{"formula": "a free-standing (112) film of 8 cation layers cut from tetragonal (P42/nmc) Hf0.5Zr0.5O2", "case": "indexed on a 3.6 × 3.6 × 5.2 Å cell, Hf and Zr in alternate planes, with 3 × (O added as a peroxide) on each face per 37 Å² cell", "xc": "r2SCAN+rVV10", "remark": "not checked against measurements; it may have no barrier to the lower form; only metastable", "mean cation Bader charge in cation layer 1 (counted from the face with the higher vacuum level) [e]": 2.63, "mean cation Bader charge in cation layer 2 (counted from the face with the higher vacuum level) [e]": 2.64, "mean cation Bader charge in cation layer 3 (counted from the face with the higher vacuum level) [e]": 2.70, "mean cation Bader charge in cation layer 4 (counted from the face with the higher vacuum level) [e]": 2.67, "mean cation Bader charge in cation layer 5 (counted from the face with the higher vacuum level) [e]": 2.67, "mean cation Bader charge in cation layer 6 (counted from the face with the higher vacuum level) [e]": 2.70}
{"formula": "freestanding (001)-oriented antipolar Pbca ZrO₂ thin film with a thickness of 6 cation layers", "case": "planes indexed in a 10.1 × 5.3 × 5.1 Å lattice, strained by -1.5% along both in-plane axes, bare surfaces", "xc": "r2SCAN+rVV10", "remark": "not checked against measurements", "mean cation Bader charge in cation layer 1 (counted from the surface, mean of both faces) [e]": 2.59, "mean cation Bader charge in cation layer 2 (counted from the surface, mean of both faces) [e]": 2.67, "mean cation Bader charge in cation layer 3 (counted from the surface, mean of both faces) [e]": 2.68}
{"formula": "a free-standing (110) film of 4 cation layers cut from rutile (P42/mnm) TiO2", "case": "2×1 cell, with 1 NH3 taken up on each face per 38 Å² cell", "xc": "r2SCAN+rVV10", "remark": "not checked against measurements", "mean cation Bader charge in cation layer 1 (counted from the surface, mean of both faces) [e]": 2.32, "mean cation Bader charge in cation layer 2 (counted from the surface, mean of both faces) [e]": 2.35}
{"formula": "free-standing α-Ga₂O₃(011̄2) slab (corundum, R3̄c) with 10 cation layers", "case": "indices defined for lattice constants 5.0, 5.0, 13.4 Å, nothing adsorbed", "xc": "r2SCAN+rVV10", "remark": "not checked against measurements", "mean cation Bader charge in cation layer 1 (counted from the surface, mean of both faces) [e]": 1.92, "mean cation Bader charge in cation layer 2 (counted from the surface, mean of both faces) [e]": 1.96, "mean cation Bader charge in cation layer 3 (counted from the surface, mean of both faces) [e]": 1.98, "mean cation Bader charge in cation layer 4 (counted from the surface, mean of both faces) [e]": 1.98, "mean cation Bader charge in cation layer 5 (counted from the surface, mean of both faces) [e]": 1.98}
{"formula": "unsupported (111) thin film of fluorite-structured CeO₂ (Fm-3m) with 5 cation layers", "case": "H₂O coverage of 3 per 51 Å² on each side", "xc": "r2SCAN+rVV10", "remark": "not checked against measurements; sensitive to the arrangement of H", "mean cation Bader charge in cation layer 1 (counted from the face with the higher vacuum level) [e]": 2.39, "mean cation Bader charge in cation layer 2 (counted from the face with the higher vacuum level) [e]": 2.39, "mean cation Bader charge in cation layer 3 (counted from the face with the higher vacuum level) [e]": 2.39, "mean cation Bader charge in cation layer 4 (counted from the face with the higher vacuum level) [e]": 2.39, "mean cation Bader charge in cation layer 5 (counted from the face with the higher vacuum level) [e]": 2.39}
{"formula": "Pbcn HfO₂ (001) slab in vacuum (6 cation layers)", "case": "indices defined for lattice constants 4.9, 5.7, 5.2 Å, nothing adsorbed", "xc": "r2SCAN+rVV10", "remark": "not checked against measurements", "mean cation Bader charge in cation layer 1 (counted from the surface, mean of both faces) [e]": 2.59, "mean cation Bader charge in cation layer 2 (counted from the surface, mean of both faces) [e]": 2.66, "mean cation Bader charge in cation layer 3 (counted from the surface, mean of both faces) [e]": 2.67}
{"formula": "free-standing α-Al₂O₃(112̄0) slab (corundum, R3̄c) with 6 cation layers", "case": "indices defined for lattice constants 4.8, 4.8, 13.0 Å, nothing adsorbed", "xc": "r2SCAN+rVV10", "remark": "not checked against measurements", "mean cation Bader charge in cation layer 1 (counted from the surface, mean of both faces) [e]": 2.50, "mean cation Bader charge in cation layer 2 (counted from the surface, mean of both faces) [e]": 2.52, "mean cation Bader charge in cation layer 3 (counted from the surface, mean of both faces) [e]": 2.52}
{"formula": "unsupported orthorhombic GeO₂(100) film (α-PbO₂ type, Pbcn, 8 cation layers)", "case": "indices defined for lattice constants 4.3, 5.3, 4.8 Å, nothing adsorbed", "xc": "r2SCAN+rVV10", "remark": "not checked against measurements", "mean cation Bader charge in cation layer 1 (counted from the surface, mean of both faces) [e]": 2.46, "mean cation Bader charge in cation layer 2 (counted from the surface, mean of both faces) [e]": 2.58, "mean cation Bader charge in cation layer 3 (counted from the surface, mean of both faces) [e]": 2.58, "mean cation Bader charge in cation layer 4 (counted from the surface, mean of both faces) [e]": 2.59}